DFT results

crystal	symmetry	system	functional	remark	volume [Å³/atom]
Al1 Zn3	C2/m, #12	(010) plane strained biaxially by -2%	HSE	doubtful: the k-mesh, or the interpolation on it, may be too coarse	16
Ge1 Te3 Y1	P$\bar{3}$1m, #162	-	HSE06+D3(BJ)	-	31
Mg3 Pd1 Zn2	P4/mmm, #123	-	PET-MAD-S 1.6 (machine-learned potential)	-	17
Ag4 Pd1 Sn1	C2/m, #12	-	r²SCAN	-	18